Calculated properties

DFT-r2SCAN predicts that a neutral tin vacancy (site 2 of 2) in Li2SnS3 [C2/c, No. 15] (calculated in a cell of 24 atoms) has a net spin magnetic moment per cell of 4 μ_B and a largest local spin magnetic moment μ_spin of 0.557 μ_B.
DFT-PBEsol gives a phosphorus atom occupying an oxygen lattice site in Ba2SrSeO6 [Fm-3m, No. 225] (on 1 of 24 sublattice sites) a net spin magnetic moment per cell of 1 μ_B and a largest local spin magnetic moment μ_spin of 0.286 μ_B.
DFT-HSE06 predicts that a fluorine atom occupying an oxygen lattice site (6-fold site) in antiferrodistortive strontium titanate (doped with 4.17% fluorine) (remark: doubtful) has a net spin magnetic moment per cell of 0.500 μ_B and a largest local spin magnetic moment μ_spin of 0.069 μ_B.
DFT-PBEsol predicts that a sulfur atom occupying a bromine lattice site in LiBrF4 [I-4, No. 82] (doped with 12.5% sulfur) has a net spin magnetic moment per cell of 1 μ_B and a largest local spin magnetic moment μ_spin of 0.337 μ_B.
DFT-HSE06 gives a neutral carbon-on-boron antisite defect in MgB2C2 [Pnnm, No. 58] (calculated in a cell of 60 atoms) (remark: doubtful) a net spin magnetic moment per cell of 1 μ_B.
mBEEF predicts that neutral interstitial lithium in CsNaPb2Br6 [R3, No. 146] (calculated in a cell of 30 atoms) has a net spin magnetic moment per cell of 0.994 μ_B and a largest local spin magnetic moment μ_spin of 0.325 μ_B.
DFT-r2SCAN predicts that substitutional silicon in hcp nickel (on 1 of 36 sublattice sites) (remark: doubtful) has a net spin magnetic moment per cell of 22.29 μ_B.
PBEsol+U gives an aluminum atom occupying a zinc lattice site (site 2 of 2) in CdZn3O4 [R-3m, No. 166] (doped with 16.7% aluminum) (remark: doubtful) a net spin magnetic moment per cell of 0.084 μ_B and a largest local spin magnetic moment μ_spin of 0.024 μ_B.